| compound | symmetry | case | method | vacuum work function [eV] | measured |
|---|---|---|---|---|---|
| Ho2Ta2C3 | C2/m | (31-1) surface | r²SCAN | 3.4 | - |
| monoclinic V₅C₂ | #12 | (021) surface plane | r²SCAN | 3.5 | - |
| hexagonal CeGa₂ | #191 | (112̄2) surface plane | r²SCAN | 3.6 | - |
| NdIrGe | Pnma | (201) surface | r²SCAN | 3.4 | - |
| La2Al7 | C2/m | (31-1) surface | r²SCAN | 3.8 | - |
| tetragonal Cr₅B₃ | #140 | (310) surface plane, NSP calculation | r²SCAN | 4.5 | Cr5B3 (I4/mcm): work function = 2.72 eV (extrapolated to 0 K from linear high-temperature dependence) |
| orthorhombic Nb₃Pd | #65 | (010) surface plane | GGA-PBEsol | 4.4 | - |
| monoclinic LiMgAg₃ | #11 | (100) surface plane | r²SCAN | 3.6 | - |
| TbMn4Si2 | Cmmm | (130) surface | r²SCAN | 4.0 | - |
| tetragonal ThAgSn₂ | #139 | (114) surface plane | r²SCAN | 3.9 | - |
| rhombohedral Sc₂Fe₃Al | #166 | (101̄1) surface plane | r²SCAN | 3.1 | - |
| Zr4AlC2 | Cmcm | (023) surface | r²SCAN | 3.5 | - |
| Zr3Zn2O | P4132 | (110) surface | r²SCAN | 3.6 | - |
| orthorhombic Sr₃Sn₅ | #63 | (110) surface plane | r²SCAN | 3.2 | - |
| tetragonal Tc₅Si₃ | #140 | (001) surface plane | r²SCAN | 4.5 | - |
| orthorhombic SrIrIn₄ | #51 | (012) surface plane | r²SCAN | 3.8 | - |
| orthorhombic Ti₂P | #62 | (001) surface plane | r²SCAN | 3.9 | - |
| tetragonal Cu₈As | #139 | (301) surface plane | r²SCAN | 4.8 | - |
| tetragonal CaTa₂Al₄ | #139 | (101) surface plane | r²SCAN | 3.2 | - |
| Y2MgGa2 | P4/mbm | (201) surface | r²SCAN | 3.8 | - |
| Dy11Ni4In9 | Cmmm | (120) surface, no spin | r²SCAN | 3.6 | - |
| SrPtSi | P213 | (210) surface | r²SCAN | 3.5 | - |
| tetragonal Li₄BaPd₂ | #136 | (701) surface plane | r²SCAN | 2.6 | - |
| orthorhombic Y₂Rh₃Ga₉ | #63 | (110) surface plane | r²SCAN | 4.5 | - |
| kotulskite (PdTe) | #194 | (101̄1) surface plane | GGA-PBEsol | 4.7 | - |
| tetragonal NiGa₅ | #140 | (100) surface plane, NSP calculation | GGA-PBEsol | 4.4 | - |
| hexagonal TiMoN₂ | #194 | (101̄0) surface plane | r²SCAN | 4.4 | - |
| orthorhombic Mg₂Pd₆P | #71 | (013) surface plane | r²SCAN | 4.4 | - |
| Zr4Ga5 | I4/mmm | (110) surface | r²SCAN | 4.2 | - |
| tetragonal Ti₄TaC₄ | #87 | (001) surface plane | r²SCAN | 3.9 | - |
| orthorhombic BaPd₂Sn | #62 | (201) surface plane | r²SCAN | 3.2 | - |
| Ti2C | R-3m | (10-17) surface | r²SCAN | 3.6 | - |